DFT results

## trigonal strontium bismuth osmium oxide SrBiOsO<sub>6</sub> in P-31c, No. 163
r²SCAN results
average volume per atom: 15.3 Å³/atom